Simulation summary

1. tetragonal dichromium boride: the RPA on the bulk modulus (on r2SCAN's orbitals) random phase approximation (RPA) bulk modulus B 279 GPa